| Compound | Space group | Theory | Result |
|---|---|---|---|
| orthorhombic BaCu2SnTe4 | I222 | r2SCAN+rVV10 | average volume per atom 32 Å^3/atom |
| trigonal KPrCr2O8 | P-3m1 | DFT-r2SCAN | electron DOS mass mde 4.8 m_e; electron effective density of states (Nc) at 300 K 2.6e+20 cm⁻³; energy difference between the first and second conduction bands 0.00 eV; effective mass (holes) 4.1 m_e; valence band DOS mass 6.1 m_e; effective DOS Nv (T = 300 K) 3.8e+20 cm⁻³ |